Calculated properties

Calculations on CHC* dissociation into CH* and C* on Mo(110) with 6.2 preadsorbed O atoms per nm² (lateral cell area: 1.12 nm²) with harmonic transition-state theory on rev-vdW-DF2 (remark: this method missed its lab check on clean surfaces' barriers; the layer rearranges into a higher form than its reference, and a lower one may exist) yield a lg(k_rev/s⁻¹) at 300 °C, site-normalised, unit coverages of -1.7.